First-principles data

tetragonal Ti6Al2N (space group I4/mmm) | r2SCAN | ⟨q_Bader⟩(Ti) 0.78 e | ⟨q_Bader⟩(Al) -1.33 e | ⟨q_Bader⟩(N) -2.02 e
tetragonal V3P (space group P4_2/n) | r2SCAN | ⟨q_Bader⟩(V) 0.61 e | ⟨q_Bader⟩(P) -1.84 e